First-principles data

Compound & Symmetry & System & Method & Remark & Result \\
\hline
AgCuAu & #107 & - & PET-OMAD-S (machine-learned potential) & - & lowest optical phonon at the zone centre (negative if imaginary) 86.80 cm⁻¹ \\
Hf$_{3}$SnO$_{8}$ & #25 & - & PBE0@PBE & - & calculated band gap 4.94 eV \\
KHgCO$_{3}$F & #187 & - & PET-OMat-S (machine-learned potential) & - & volume 15.5 Å³/atom \\
RbYS2 & R-3m & +2% biaxial strain in the (11-20) plane & GW (G₀W₀@PBE) & - & calculated smallest direct gap 4.348 eV \\
MAX-phase Mo$_{2}$GaC & - & biaxially strained by -3.6% in the (11$\bar{2}$0) plane & r²SCAN & - & strain normal to the (11-20) plane 4.198 % \\
CoCl$_{2}$ & #12 & - & r2SCAN0 & not the ground state & net moment 0.00 μB/atom \\
LuBiAl2O6 & P4/mmm & - & MACE-MPA-0 (machine-learned potential) & - & bulk modulus 190 GPa \\
LiCuHf$_{4}$S$_{8}$ & #216 & - & GGA-PBEsol & - & volume 19.5 Å³/atom \\
Ca$_{2}$CdZnO$_{4}$ & #25 & - & GGA-PBEsol & - & density 5.403 g/cm³; mean distance to the nearest neighbour 2.258 Å; lattice constant a 3.275 Å; lattice constant b 4.691 Å; lattice constant c 6.440 Å; mean distance from the Ca site to its 6 nearest neighbours 2.343 Å \\
In$_{7}$GaP$_{4}$As$_{4}$ & #25 & - & GGA-PBE & - & energy of formation -0.24 eV/atom \\
La3Si2N3O4 & Immm & +1.5% biaxial strain in the (001) plane & GGA-PBE & - & volume 12.2 Å³/atom \\
ThCr2Si2-type BaRu$_{2}$As$_{2}$ & - & - & SCAN & - & density of states within about 0.2 eV of the Fermi level 0.336 states/eV per atom \\